Crystal  System  Method  Remark  Vertical distance between the nearest atomic planes of adjacent layers [Å]
antiparallel bilayer of GaSe-type AlTe in AbbA BaaB stacking  stacking listed bottom to top, anions in uppercase  rev-vdW-DF2  not checked against measurements; sensitive to the choice of valence shells  3.510